{"formula": "tetragonal ordered Ga0.5Al0.5As", "sg": "P-4m2", "case": "on the lattice of GaAlP2", "xc": "HSE06@PBE", "calculated energy gap [eV]": 1.87}
{"formula": "tetragonal As1 B3 N2", "sg": "I-4m2", "case": "-2% uniaxial strain along [100]", "xc": "HSE06", "calculated energy gap [eV]": 1.15}